## Ti6InBi intermetallic (Pm-3), neutral He interstitial (He_i), 32-atom cell
HSEsol results
electronic density of states near the Fermi level (within about 0.4 eV): 1.089 states/eV per atom

## ordered Mg0.8Zn0.2In (P-1), (100) surface, 10.1 Å film
PBEsol results
vacuum work function: 3.76 eV

## Pb7Se4Te3 (Cm), Cl replacing Se (Cl_Se) (site 2 of 4), 1 in 12
r2SCAN results
remark: doubtful: it includes the strain energy of another functional's geometry
energy of substitution: -0.08 eV

## Sc5Ir4Pd intermetallic (P4/mmm)
PET-OMAD-S (machine-learned potential) results
lowest zone-center optical phonon frequency (negative if imaginary): 48.87 cm^-1

## PdZrWSe6 (palladium zirconium tungsten selenide), neutral Se vacancy (V_Se) (site 2 of 6) in a sheet, 27-atom cell
HSE03+SOC results
electronic density of states near the Fermi level (within about 0.4 eV): 0.109 states/eV per atom

## Y2GeSb (Cmcm), (001) surface, 8.2 Å film
PBEsol results
surface energy: 1.15 J m-2

## ordered Ca2NCl0.5I0.5 (R-3m), neutral I vacancy (V_I), 32-atom cell
PBEsol results
remark: doubtful: the moment doesn't fit the electron count, so bands are partly filled on this k-mesh
net magnetic moment of the simulation cell (spin only): 0.778 Bohr magnetons
highest spin moment of any atom: 0.015 Bohr magnetons

## Cr5Ge3C (P63/mcm), B replacing C (B_C), 16.7% B
PBEsol results
electronic density of states near the Fermi level (within about 0.4 eV): 0.957 states/eV per atom
spin polarization near the Fermi level: -0.45 %
net magnetic moment of the simulation cell (spin only): 20.25 Bohr magnetons
highest spin moment of any atom: 0.728 Bohr magnetons

## Mg5BeNiO8 (magnesium beryllium nickel oxide) (Immm)
r2SCAN results
remark: doubtful: the cell and its end members may not have kept one structure
mixing energy relative to Mg6NiO8 and Be6NiO8 in the Fm-3m structure: 45.82 meV atom⁻¹

## MgAgZn2Se4 (I-42m), Cu substituting for Zn, 1 in 8
PBEsol results
electronic density of states near the Fermi level (within about 0.4 eV): 0.520 states/eV per atom

## TiTaNb6 intermetallic (Amm2), neutral Ta vacancy (V_Ta), 32-atom cell, from the pure elements
PBEsol results
E_f: 2.61 eV

## ZrAu2Ga intermetallic (Fm-3m), Cd replacing Au (Cd_Au), 1 in 16
HSE06 results
energy of substitution: 1.05 eV

## chalcopyrite AgGaS2, Pt replacing Ga (Pt_Ga), 1 in 8
mBEEF results
calculated largest gap near EF: 0.561 eV
calculated energy of the lowest unoccupied state relative to the highest occupied state: 0.083 eV
expt.: undoped AgGaS2 (chalcopyrite, I-42d): band gap = 2.55 eV

## ordered Li2S0.5Se0.5 (P4/mmm), (101) surface, 6.7 Å film
r2SCAN results
surface energy: 0.36 J m-2

## MgLa2Sn9 intermetallic (P4/mmm), neutral La vacancy (V_La), 24-atom cell
MS-PBEl results
electronic density of states near the Fermi level (within about 0.4 eV): 0.502 states/eV per atom

## ordered ZnS0.4Te0.6 (I-4m2), (100) surface, 8.2 Å film
r²SCAN+rVV10 results
ionization potential: 5.37 eV

## Ba2YInAg2S2Se4 (C2/m)
r2SCAN results
calculated band gap: 0.95 eV

## ordered Mg0.5Cd0.25Zn0.25O (I-42m), (100) surface, 9.4 Å film
vdW-DF2 results
conduction band minimum below the vacuum level: 6.45 eV

## SrAl6HfO12 (C2), neutral Al vacancy (site 4 of 4), 40-atom cell
RS-DDH results
remark: doubtful
calculated largest gap near EF: 2.709 eV

## Mg4Mn3CdS4Te4 (Cm)
PBEsol results
magnetization M: 0.94 μ_B/atom

## MgMoF5 (magnesium molybdenum fluoride) (C2/c), neutral F vacancy (V_F) (site 3 of 3), 28-atom cell
DD-r²SCANH results
remark: not the ground state
calculated largest gap near EF: 4.940 eV
calculated energy of the lowest unoccupied state relative to the highest occupied state: 4.940 eV
net magnetic moment of the simulation cell (spin only): 13 Bohr magnetons
highest spin moment of any atom: 2.350 Bohr magnetons

## Ba2Ti5O9 (P4/mmm), neutral Ti vacancy (6-fold site), 32-atom cell, from the pure elements
LDA results
remark: doubtful: it includes the strain energy of another functional's geometry
E_f: 8.22 eV

## Ta3Cu2AuZn6 (Cmmm)
HSE12s+SOC results
volume: 15.1 Å3/atom

## Cs2PdAuO4 (Amm2)
r²SCAN-L results
electronic density of states near the Fermi level (within about 0.4 eV): 0.562 states/eV per atom